Simulation summary

clean ruthenium (0001) surface, reaction RuO4 → RuO3* + O* at a full inhibitor layer of 1-octanethiol (bound by OctSH → C8H17S* + ½ H2; 5.7 per nm²), less one molecule per cell,, surface cell area 1.57 nm²
functional: optB88-vdW//r²SCAN+rVV10
remark: not checked against measurements; from a constrained structure, not a true saddle; the reference layer relaxed to a lower form
TS energy relative to separated reactants: -3.89 eV
ΔETS, inhibited minus uninhibited surface, each at its best site: 0.67 eV

clean TiN(100), reaction [C3H4F3S]* + MoCl5 → Cl* + [C3H4F3S]MoCl4 at a full inhibitor layer of CF3C2H4SH (bound by CF3C2H4SH → C3H4SF3* + ½ H2; 5.6 per nm²), less one molecule per cell,, surface cell area 1.78 nm²
functional: optB88-vdW//r²SCAN+rVV10
remark: not checked against measurements; from a constrained structure, not a true saddle; the top may be a constrained point on the way into the layer
TS energy relative to separated reactants: 0.68 eV

a-HfO₂ with a surface OH coverage of 6.7 per nm², reaction HfCl4 → HfCl3* + Cl* at a full inhibitor layer of butyl(dimethylamino)dimethylsilane (bound by SiMe2(nBu)(NMe2) + H* → SiC6H15* + C2H7N; 2.5 per nm²), less one molecule per cell,, surface cell area 1.19 nm²
functional: optB88-vdW//r²SCAN+rVV10
remark: not checked against measurements; an unconfirmed saddle; one patch of a glass that a learned potential made
TS energy relative to separated reactants: -0.26 eV
energy barrier with respect to the adsorbed state: 1.38 eV
ΔETS, inhibited minus uninhibited surface, each at its best site: 1.74 eV

clean tungsten (110) surface, reaction SiH2(NEt2)2 → SiH(NEt2)2* + H* (SiH2(NEt2)2 = bis(diethylamino)silane) at a full inhibitor layer of aniline (bound by aniline → C6H6N* + ½ H2; 2.7 per nm²), less one molecule per cell,, surface cell area 1.48 nm²
functional: r²SCAN+rVV10
remark: not checked against measurements; an unconfirmed saddle
TS energy relative to separated reactants: -2.66 eV
ΔETS, inhibited minus uninhibited surface, each at its best site: 1.29 eV

clean copper (111) surface, reaction SiH2(NEt2)2 → C8H21N2Si* + H* (by C-H scission; SiH2(NEt2)2 = bis(diethylamino)silane) at a full inhibitor layer of aniline (bound by aniline → C6H6N* + ½ H2; 5.4 per nm²), less one molecule per cell,, surface cell area 1.48 nm²
functional: rev-vdW-DF2//r²SCAN+rVV10
remark: not checked against measurements
TS energy relative to separated reactants: 1.91 eV
energy barrier with respect to the adsorbed state: 2.45 eV
ΔETS, inhibited minus uninhibited surface, each at its best site: 2.13 eV
reaction energy from the separated reactants to the adsorbed products: 1.50 eV

α-cristobalite SiO2(101) with 4.9 single silanols per nm², reaction O-[C3H9Si]* + MoCl5 → O-MoCl4* + [C3H9Si]Cl at a full inhibitor layer of (dimethylamino)trimethylsilane (bound by SiMe3(NMe2) + H* → SiC3H9* + C2H7N; 2.5 per nm²), less one molecule per cell,, 1.63 nm² cell
functional: optB88-vdW//r²SCAN+rVV10
remark: not checked against measurements; an unconfirmed saddle
TS energy relative to separated reactants: 1.76 eV
energy barrier with respect to the adsorbed state: 2.73 eV